Simulation summary

Within PBEsol, a sulfur-on-arsenic substitution in ordered NbAs0.5P0.5 (Imm2, no. 44) (1 out of 9) is found to have a substitutional energy of -0.97 eV.